When In4SeS in Amm2 (+0.5% (001) biaxial strain) is calculated with DFT-PBEsol, the average volume per atom is 25.1 Å3/atom.